Simulation summary

ThOs2Si2 (space group I4/mmm) by DFT (r2SCAN) => mean phonon frequency (Th) 86 cm-1, mean phonon frequency (Os) 143 cm-1, mean phonon frequency (Si) 358 cm-1
Na3PS4 (space group I-43m) by DFT (r2SCAN) (remark: signs depend on the cell's orientation) => electrons' part of the Pockels coefficient (r41) -2.59 pm/V
AlSnSbO6 (space group P-31c), at 600 K by DFT (r2SCAN) => frequency below which heat is carried (50%) 97 cm-1, frequency below which heat is carried (90%) 267 cm-1
MgCdSn2P4 (space group I-4) by r2SCAN+rVV10 and r2SCAN => electron Frohlich coupling 0.155, electron polaron binding 6.4 meV, electron polaron mass 0.13 m_e, hole Frohlich coupling 0.307, hole polaron binding 13 meV, mean longitudinal polar phonon 41 meV